SevenNet-0 (machine-learned potential) predicts that AgAsGeP$_2$Si (space group P1) (remark: doubtful: it relaxed to a cell whose proportions differ from the given one's by over 8%) has a transverse elastic wave velocity in the polycrystal of 1.999 km/s and a Debye characteristic temperature from elastic data of 240.8 K.
DFT-PBEsol predicts that MgScZnGa (space group Pmmm) has a transverse elastic wave velocity in the polycrystal of 3.049 km/s and a Debye characteristic temperature from elastic data of 386.5 K.
SevenNet-l3i5 (machine-learned potential) gives BaCrO$_6$SrTa (space group F$\bar{4}$3m) (remark: not the ground state) a transverse elastic wave velocity in the polycrystal of 3.571 km/s and a Debye characteristic temperature from elastic data of 500.6 K.
DFT-PBEsol gives CdIrRhTi (space group F$\bar{4}$3m) a transverse elastic wave velocity in the polycrystal of 2.394 km/s and a Debye characteristic temperature from elastic data of 324.2 K.
PET-MAD-S 1.6 (machine-learned potential) predicts that AlGa$_3$Ge$_4$Pt$_4$ (space group P$\bar{4}$3m) has a transverse elastic wave velocity in the polycrystal of 1.411 km/s and a Debye characteristic temperature from elastic data of 183.5 K.
DFT (r2SCAN) gives Al$_2$BN$_3$ (space group Cmc2$_1$) a transverse elastic wave velocity in the polycrystal of 7.056 km/s and a Debye characteristic temperature from elastic data of 1130 K.
DFT (r2SCAN) gives Ti2Sn2O7 (space group C2/m) a transverse elastic wave velocity in the polycrystal of 3.071 km/s and a Debye characteristic temperature from elastic data of 421.2 K.
MACE-MPA-0 (machine-learned potential) gives CrMo$_3$Ru$_2$ (space group R$\bar{3}$m) a transverse elastic wave velocity in the polycrystal of 2.891 km/s and a Debye characteristic temperature from elastic data of 397.2 K.
DFT-PBEsol gives AsBInP (space group Pmm2) a transverse elastic wave velocity in the polycrystal of 2.827 km/s and a Debye characteristic temperature from elastic data of 354.1 K.
DFT-PBEsol predicts that C$_7$GeSi$_6$ (space group R3m) has a transverse elastic wave velocity in the polycrystal of 7.020 km/s and a Debye characteristic temperature from elastic data of 1049 K.
DFT-PBEsol predicts that AlGa$_2$P$_2$Sb (space group I$\bar{4}$m2) has a transverse elastic wave velocity in the polycrystal of 3.103 km/s and a Debye characteristic temperature from elastic data of 362.3 K.
DFT (r2SCAN) gives Li2HgSnSeTe3 (space group Cm) a transverse elastic wave velocity in the polycrystal of 1.504 km/s and a Debye characteristic temperature from elastic data of 159.2 K.
DFT-PBEsol gives Ag$_7$Co (space group I4/mmm) (remark: not the ground state) a transverse elastic wave velocity in the polycrystal of 1.937 km/s and a Debye characteristic temperature from elastic data of 257.6 K.
MACE-MPA-0 (machine-learned potential) gives Bi$_3$LaO$_{12}$Sc$_4$ (space group P1) a transverse elastic wave velocity in the polycrystal of 2.966 km/s and a Debye characteristic temperature from elastic data of 405.2 K.
PET-MAD-S 1.6 (machine-learned potential) predicts that Ca$_2$PbSe$_2$SrTe$_2$ (space group P2/m) has a transverse elastic wave velocity in the polycrystal of 2.265 km/s and a Debye characteristic temperature from elastic data of 237.0 K.
MACE-MPA-0 (machine-learned potential) gives EuGe$_4$Ir$_4$Sr (space group Cmmm) a transverse elastic wave velocity in the polycrystal of 2.218 km/s and a Debye characteristic temperature from elastic data of 273.3 K.
DFT (r2SCAN) gives Br$_2$Cl$_2$CsFr (space group P$\bar{1}$) a transverse elastic wave velocity in the polycrystal of 1.114 km/s and a Debye characteristic temperature from elastic data of 105.5 K.
DFT-PBEsol gives Ba$_6$In$_2$NO (space group Fm$\bar{3}$m) a transverse elastic wave velocity in the polycrystal of 1.763 km/s and a Debye characteristic temperature from elastic data of 183.6 K.
PET-MAD-S 1.6 (machine-learned potential) predicts that Sr6Mg3Zn2Cu (space group Cmmm) has a transverse elastic wave velocity in the polycrystal of 1.962 km/s and a Debye characteristic temperature from elastic data of 203.9 K.
PET-OMAD-S (machine-learned potential) predicts that ordered In$_{0.8}$Al$_{0.2}$P (space group Imm2) has a transverse elastic wave velocity in the polycrystal of 2.704 km/s and a Debye characteristic temperature from elastic data of 310.4 K.
DFT-PBEsol predicts that CsNaPRb (space group P6$_3$mc) has a transverse elastic wave velocity in the polycrystal of 1.517 km/s and a Debye characteristic temperature from elastic data of 152.9 K.
DFT-PBEsol predicts that BaSrIrNiO6 (space group F-43m) has a transverse elastic wave velocity in the polycrystal of 3.036 km/s and a Debye characteristic temperature from elastic data of 438.1 K.
DFT-PBEsol gives AlIn$_2$N$_4$Y (space group Pm) a transverse elastic wave velocity in the polycrystal of 2.938 km/s and a Debye characteristic temperature from elastic data of 402.7 K.
DFT-PBEsol gives Cd$_4$Hg$_2$S$_3$SeTe$_2$ (space group Cm) a transverse elastic wave velocity in the polycrystal of 1.526 km/s and a Debye characteristic temperature from elastic data of 167.8 K.